MACE-MPA-0 (machine-learned potential) predicts that oxygen at the sulfur position (6-fold site) in SnNb₆S₈ in #147 (1 out of 16) has a substitution energy of -0.69 eV.
HSE06+D3(BJ) predicts that calcium at the tantalum position (site 1 of 2) in 4Hb-TaS₂ in #194 (1 out of 12) has a substitution energy of 0.52 eV.
HSE06 predicts that zinc at the aluminum position (next to 3 As and 1 P) in Al₂BPAs₂ in #156 (1 out of 8) (remark: doubtful: it includes the strain energy of another functional's geometry) has a substitution energy of 1.18 eV.
r2SCAN predicts that Pt substituting for Ni (site 3 of 3) in CoNi4O8 in C2/m (1 in 8) (remark: doubtful: two programs disagree under PBEsol) has a substitution energy of 1.58 eV.
r²SCAN+rVV10+SOC gives Cd substituting for Ga in BaCaZn2Ga2 in P-3m1 (1 in 8) a substitution energy of 0.48 eV.
PBEsol predicts that germanium at the aluminum position in AlCuSTe in #24 (1 out of 8) has a substitution energy of 1.84 eV.
r2SCAN gives iridium at the lead position (6-fold site) in Pb₃O₄ in #135 (1 out of 12) a substitution energy of 0.54 eV.
PBEsol gives Hf substituting for Eu in EuNiSi2 in Cmcm (1 in 8) (remark: not the ground state) a substitution energy of 0.34 eV.
r²SCAN+rVV10 gives tin at the silicon position in IrMnCrSi in #216 (1 out of 8) a substitution energy of 0.68 eV.
TM gives beryllium at the palladium position in InPd in #221 (1 out of 16) (remark: doubtful: it includes the strain energy of another functional's geometry) a substitution energy of 2.29 eV.
SevenNet-0 (machine-learned potential) gives lutetium at the yttrium position in Au₃Pt₂Y₃ in #157 (1 out of 9) a substitution energy of -0.08 eV.
PBEsol predicts that silicon at the gallium position (site 1 of 2) in Al₃Ga₄P₇ in #44 (1 out of 8) has a substitution energy of 1.21 eV.
HSE06 gives titanium at the hafnium position in Pd₃Hf in #221 (1 out of 8) (remark: doubtful: the run may have ended in a false, metastable or unconverged electronic or spin state) a substitution energy of 0.90 eV.
r²SCAN+SOC gives Br substituting for Te in Y2TeSe in P4mm (1 in 8) (remark: doubtful: it includes the strain energy of another functional's geometry) a substitution energy of 0.47 eV.
HSE06 gives a substitutional nickel impurity (7-fold site) in alpha-rhombohedral B (1 out of 48) (remark: doubtful: it includes the strain energy of another functional's geometry) a substitution energy of 1.80 eV.
HSE06 predicts that Cd substituting for Nb in D022 NbPd3 in I4/mmm (1 in 9) has a substitution energy of 0.44 eV.
r²SCAN+D4 gives silver at the zinc position (site 1 of 2) in Zn₃BeO₄ in #31 (1 out of 12) a substitution energy of 4.01 eV.
AM05 gives chromium at the iron position in Fe₃Mn in #194 (1 out of 18) (remark: doubtful: it includes the strain energy of another functional's geometry) a substitution energy of 0.23 eV.
MACE-MPA-0 (machine-learned potential) gives silver at the indium position in InYb₂Ge₂ in #127 (1 out of 6) a substitution energy of 0.12 eV.
PBEsol predicts that Co substituting for Pd in TaPd2 in Immm (1 in 18) has a substitution energy of 0.91 eV.
LDA predicts that antimony at the tin position in SnBiAgS₄ in #74 (1 out of 4) has a substitution energy of 0.82 eV.
WC gives sodium at the lanthanum position in La₂MgGeO₆ in #148 (1 out of 8) (remark: doubtful: it includes the strain energy of another functional's geometry) a substitution energy of 8.50 eV.
optB88-vdW gives sulfur at the selenium position (site 2 of 4) in WTaSe₂Te₂ in #156 (1 out of 12) (remark: doubtful: it includes the strain energy of another functional's geometry) a substitution energy of -0.64 eV.
PBEsol gives lithium at the indium position in CuAl2-type In₂Ag (1 out of 16) a substitution energy of -0.38 eV.